First-principles data

formula & symmetry & system & functional & remark & highest zone-center phonon frequency [cm-1] \\
\hline
BaRuAs & P4/nmm, tetragonal & in the BaRuP lattice & AM05 & without LO-TO splitting & 284 \\